| Crystal | Case | Theory | Remark | Vacuum level at the polarization's positive face minus that at its negative face [eV] |
|---|---|---|---|---|
| free-standing (011) slab of polar orthorhombic (Pca21) ZrO2 with 8 cation layers | P ∥ c, 3 H2O(ads) per face and 1 H⁺ transferred (+ face → − face) per 38 Å² cell | r2SCAN+rVV10 | not checked against measurements; some molecules are loosely bound and turn easily; sensitive to the arrangement of H | -0.22 |